First-principles data

formula	system	method	remark	interatomic distance between the reacting hydrogen and oxygen atoms at the transition state [Å]	interatomic distance between the reacting carbon and oxygen atoms at the transition state [Å]	interatomic distance between the reacting carbon and hydrogen atoms at the transition state [Å]
amorphous SiO2 with 4.1 OH per nm²	reaction [C4H10O2Si]H* + RuO4 → [C4H10O2Si]ORuO2(OH)* at a full inhibitor layer of butyltrihydroxysilane (bound by Si(nBu)(OH)3 + H* → SiC4H11O2* + H2O; 2.8 per nm²), 1.45 nm² cell	r²SCAN+rVV10	one patch of a glass that a learned potential made; the slab has a lower form	1.15	2.36	1.44